Calculated properties

* strontium palladium phosphide SrPdP [#194]: r²SCAN+rVV10 formation energy from the elements -1.11 eV/atom
* ThAsF [P4/nmm]: DFT (r2SCAN) magnetic moment 0.00 Bohr magnetons per atom
* Tl3HgBr5 [P4/mmm]: r²SCAN+rVV10 volume per atom 30.6 Å³/atom
* BaCd2Bi2 intermetallic [#139]: r²SCAN+rVV10 magnetic moment 0.00 Bohr magnetons per atom
* barium thorium phosphide BaThP2 [#166]: hybrid DFT (HSE06) calculated Eg (direct) 0.99 eV, crystal density 6.03 g/cc, energy relative to the most stable decomposition products -41 meV/atom
* sodium copper niobium sulfide NaCu2NbS4 [#40]: r²SCAN+rVV10 formation energy from the elements -0.86 eV/atom
* La4B2N5 [#12]: r²SCAN+rVV10 plasma frequency along the direction where it is highest 2.80 eV, ratio of the largest to the intermediate principal plasma frequency 1.6
* sodium lead tin fluoride Na2PbSnF6 [#146]: DFT (r2SCAN) magnetic moment 0.00 Bohr magnetons per atom
* HgSnP2Se6 [P-1]: DD-r²SCANH with spin-orbit coupling calculated E_gap 2.28 eV
* ThBC [#63]: r²SCAN+rVV10 formation energy from the elements -0.55 eV/atom
* barium lutetium zinc germanide BaLuZn2Ge2 [#164]: DFT (r2SCAN) formation energy from the elements -0.59 eV/atom
* CdLi2SiO4 [#31]: DFT (r2SCAN) piezoelectric d coefficient for hydrostatic loading 0.7 pC/N, lowest eigenvalue of the piezoelectric strain tensor d_3jk (field along polar axis 3) -5.3 pC/N, highest piezoelectric charge constant in shear 13.4 pC/N, largest squared coupling factor of the thickness-shear mode 12.6 %